First-principles data

Within r2SCAN+rVV10, the otherwise clean (10-10) surface of β-Si3N4 at an adsorbed HF coverage of 3.0 nm⁻² (surface area of 1.32 nm² per cell) (remark: a rebuilt layer, which a real surface needn't reach; from a provisional projection) is found to have a mean H-N ICOHP (added H bonded to 1 N) of -8.61 eV and a mean H-N bond order ICOBI (added H bonded to 1 N) of 0.82.